Calculated properties

Formula & Case & Method & Remark & Result \\
\hline
Pd_4 cluster on low-cristobalite SiO2(101) with 4.9 single silanol groups per square nanometre & lowest form found, unreacted with the surface & r2SCAN+rVV10 & this method missed its lab check; may include a change of the surface itself & binding energy per atom relative to isolated adatoms (positive = bound) 0.86 eV; binding energy per atom relative to free atoms (positive = bound) 2.32 eV; energy required to break up into separate 2- and 2-atom clusters on the surface 2.41 eV \\
Ag_4 on O-terminated TiN(111), O filling every site of the next N layer & lowest form found, unreacted with the surface & r2SCAN+rVV10 & this method missed its lab check; an idealized termination & binding energy per atom relative to isolated adatoms (positive = bound) 0.64 eV; adatom detachment energy (one atom, final state an isolated adatom) 0.78 eV; excess energy per atom relative to the bulk metal 1.25 eV; binding energy per atom relative to free atoms (positive = bound) 1.93 eV; energy required to break up into separate 2- and 2-atom clusters on the surface 2.08 eV \\
6-atom Pd cluster on a single sheet of h-BN & lowest form found, unreacted with the surface & HSE06+D3(BJ)//r2SCAN+rVV10 & the same calculation in r2SCAN+rVV10 missed its lab check & binding energy per atom relative to isolated adatoms (positive = bound) 0.89 eV; binding energy per atom relative to free atoms (positive = bound) 1.86 eV; energy required to break up into separate 4- and 2-atom clusters on the surface 1.92 eV \\
2-atom indium cluster on oxygen-covered Ru(0001) (1/4 monolayer, hcp hollows, 2×2) & lowest form found, unreacted with the surface & GGA-PBEsol & the same calculation in r2SCAN+rVV10 missed its lab check & binding energy per atom relative to isolated adatoms (positive = bound) 0.11 eV; adatom detachment energy (one atom, final state an isolated adatom) 0.21 eV; binding energy per atom relative to free atoms (positive = bound) 3.21 eV \\
2-atom Mo cluster on θ-TaN(0001) with a full layer of NH in the sites of the next N & lowest form found, unreacted with the surface & r2SCAN+rVV10 & this method missed its lab check; rests on an intact structure that is metastable against reacting with the surface; the program warned about an electronic state; the slab's magnetism may be an artefact; an idealized termination & binding energy per atom relative to isolated adatoms (positive = bound) 0.09 eV; adatom detachment energy (one atom, final state an isolated adatom) 0.18 eV; excess energy per atom relative to the bulk metal 3.13 eV; binding energy per atom relative to free atoms (positive = bound) 2.85 eV \\
a 5-atom Au cluster on bare Si(100), with buckled dimers (p(2×2)) & lowest form found, unreacted with the surface & rev-vdW-DF2 & the same calculation in r2SCAN+rVV10 missed its lab check; may include a change of the surface itself & binding energy per atom relative to isolated adatoms (positive = bound) 0.12 eV \\
Pd 6-atom cluster on the bare (001) face of tetragonal W2N (β-Mo2N-type) & lowest form found, unreacted with the surface & RPBE & the same calculation in r2SCAN+rVV10 missed its lab check; the surface is metastable, as it has a lower form; the flat form isn't level & binding energy per atom relative to isolated adatoms (positive = bound) -0.25 eV; adatom detachment energy (one atom, final state an isolated adatom) -1.04 eV; binding energy per atom relative to free atoms (positive = bound) 3.45 eV \\
a 6-atom In cluster on monolayer MoS2 & lowest form found, unreacted with the surface & r2SCAN+rVV10 & this method missed its lab check; a larger cell may hold a lower, longer shape & binding energy per atom relative to isolated adatoms (positive = bound) 0.54 eV; binding energy per atom relative to free atoms (positive = bound) 1.88 eV; energy required to break up into separate 4- and 2-atom clusters on the surface 1.25 eV; energy required to break up into separate 3- and 3-atom clusters on the surface 1.80 eV \\
cluster of 4 Bi atoms on the bare (0001) surface of α-Al2O3 & lowest form found, unreacted with the surface & HSE06+D3(BJ)//r2SCAN+rVV10 & the same calculation in r2SCAN+rVV10 missed its lab check & binding energy per atom relative to isolated adatoms (positive = bound) 1.47 eV; binding energy per atom relative to free atoms (positive = bound) 2.52 eV; energy required to break up into separate 2- and 2-atom clusters on the surface 1.80 eV \\
a 2-atom Ru cluster on Cu(111) & lowest form found, unreacted with the surface & r2SCAN+rVV10 & this method missed its lab check & binding energy per atom relative to isolated adatoms (positive = bound) 0.68 eV; adatom detachment energy (one atom, final state an isolated adatom) 1.36 eV; excess energy per atom relative to the bulk metal 2.54 eV; binding energy per atom relative to free atoms (positive = bound) 4.13 eV \\
2-atom Cu cluster on the β-Si3N4(10-10) surface terminated by 4.5 NH2 and 4.5 NH per nm² & lowest form found, unreacted with the surface & GGA-PBEsol & the same calculation in r2SCAN+rVV10 missed its lab check; may include a change of the surface itself & binding energy per atom relative to isolated adatoms (positive = bound) 1.09 eV; adatom detachment energy (one atom, final state an isolated adatom) 2.19 eV; excess energy per atom relative to the bulk metal 1.84 eV; binding energy per atom relative to free atoms (positive = bound) 2.23 eV \\
5-atom Mo cluster on hydroxylated monoclinic HfO2(-111), with 2.3 terminal OH and 2.3 bridging OH per nm² & lowest form found, unreacted with the surface & GGA-PBEsol & the same calculation in r2SCAN+rVV10 missed its lab check; rests on an intact structure that is metastable against reacting with the surface; a cluster reacted with the surface in this method; the flat form isn't level & binding energy per atom relative to isolated adatoms (positive = bound) 2.46 eV; adatom detachment energy (one atom, final state an isolated adatom) 2.98 eV; excess energy per atom relative to the bulk metal 2.66 eV; binding energy per atom relative to free atoms (positive = bound) 4.46 eV; energy required to break up into separate 3- and 2-atom clusters on the surface 3.56 eV \\
supported Ti_6 cluster on 1L HfS2 (1T polytype) & lowest form found, unreacted with the surface & rev-vdW-DF2 & the same calculation in r2SCAN+rVV10 missed its lab check & binding energy per atom relative to isolated adatoms (positive = bound) -0.12 eV; adatom detachment energy (one atom, final state an isolated adatom) 0.05 eV; excess energy per atom relative to the bulk metal 0.81 eV; binding energy per atom relative to free atoms (positive = bound) 4.57 eV; energy required to break up into separate 4- and 2-atom clusters on the surface 0.32 eV; energy required to break up into separate 3- and 3-atom clusters on the surface -0.55 eV \\
adsorbed antimony cluster of 2 atoms on graphene & lowest form found, unreacted with the surface & GGA-PBEsol & the same calculation in r2SCAN+rVV10 missed its lab check & binding energy per atom relative to isolated adatoms (positive = bound) 1.76 eV; adatom detachment energy (one atom, final state an isolated adatom) 3.51 eV; binding energy per atom relative to free atoms (positive = bound) 1.80 eV \\
a 5-atom Ir cluster on Rh(111) & lowest form found, unreacted with the surface & GGA-PBEsol & the same calculation in r2SCAN+rVV10 missed its lab check & binding energy per atom relative to isolated adatoms (positive = bound) 1.17 eV; adatom detachment energy (one atom, final state an isolated adatom) 1.78 eV; excess energy per atom relative to the bulk metal 1.36 eV; binding energy per atom relative to free atoms (positive = bound) 7.02 eV; energy required to break up into separate 3- and 2-atom clusters on the surface 2.18 eV \\
MgO(100)-supported Rh_3 cluster (bare support) & lowest form found, unreacted with the surface & r2SCAN+rVV10 & this method missed its lab check & binding energy per atom relative to isolated adatoms (positive = bound) 1.30 eV; adatom detachment energy (one atom, final state an isolated adatom) 2.12 eV; excess energy per atom relative to the bulk metal 2.97 eV; binding energy per atom relative to free atoms (positive = bound) 2.82 eV \\